Computed values

Within DFT-HSE06, LaNbO4(010) (P2/c) (11.3-Å-thick slab) is found to have a nearest-neighbor distance averaged over all atoms of 1.942 Å, a film thickness measured between the outermost atomic centers of 10.48 Å and a shortest nearest-neighbor distance of 1.808 Å.